bare Cu(111), surface Cu atom (bonded to 9 Cu, and to N of the adsorbate; 0.2 Å above the adsorbate-free surface's top heavy atom) beside intact adsorbed (3-dimethylaminopropyl)dimethylindium, coverage 1.14 per nm² / RPBE ΔSCF on r2SCAN+rVV10 geometries (remark: its lab check passed, but had no case like this; partly dissociated, with a bond stretched by over 18%; at best metastable, as a reacted form is lower) / Cu 2p3/2 BE (vs. E_F, one-point calibration to experiment) 932.42 eV / Cu 2p3/2 core-level shift with respect to the substrate line -0.39 eV